Computed values

Within r2SCAN meta-GGA, the point defect O_N (site 2 of 2) in Hf₈CN₄ [R3̄m, no. 166] (1 in 8) is found to have a substitution energy of -0.9 eV.